First-principles data

At the r2SCAN on r2SCAN+rVV10 geometries level, a surface O atom (bonded to Si, and to Ti of the adsorbate; 0.3 Å below the adsorbate-free surface's top heavy atom) beside the adsorbed product of the step O-Ti(C5H5)(NMe2)2* + O3 → O-Ti(NMe2)2(C5H5O3)* (earlier: TiCp(NMe2)3 binds at O-H and loses NMe2 as HNMe2) on OH-terminated α-cristobalite SiO2(101) bearing 4.9 single Si–OH groups per square nanometer (0.61 nm⁻² coverage) (remark: the product may have lower forms) shows a Q_Bader of O (ground state) of -1.43 e and a final-state Bader charge of O, including the core-hole charge of -0.84 e.
According to DFT-r2SCAN, O at a vacancy trap on the N sublattice of tungsten mononitride (Pm-3m, cubic) (oxygen with 4 W in its first coordination shell) has a q_Bader(O) of -1.26 e and an oxygen atomic volume V from Bader partitioning of 10.2 Å^3.